Calculated properties

At the DFT (PBEsol) level, MgZn2In2O6 (R3m) (+0.8% biaxial strain in the (0001) plane) shows a V/N of 12.9 A^3/atom.
According to DFT (PBEsol), cubic K2AgGaF6 (Fm-3m, cubic) has a crystallographic density D_x of 3.986 g/cm^3 and a unit-cell parameter a of 8.509 Å.